formula; system; theory; remark; effective formation energy (against the bulk, stoichiometric crystal at 300 °C) [eV]
vacancy on the Si sublattice at the Ca/Si-terminated (10-11) facet of CaSi2 (R-3m); most stable termination, unreconstructed; RPBE; "not checked against measurements; may depend on the cell's size; uses lower magnetic states in which it wasn't relaxed; this ideal face wouldn't be stable in equilibrium"; 0.44
W surface vacancy of Si-terminated WSi2(101) in the C11b structure; most stable termination, unreconstructed; r2SCAN; "not checked against measurements; its lowest form is Si vacancy plus Si on W's site; a lower form of the defect may exist; may depend on the cell's size; may not be converged with the cell's size; uses lower magnetic states in which it wasn't relaxed; this ideal face wouldn't be stable in equilibrium"; 1.16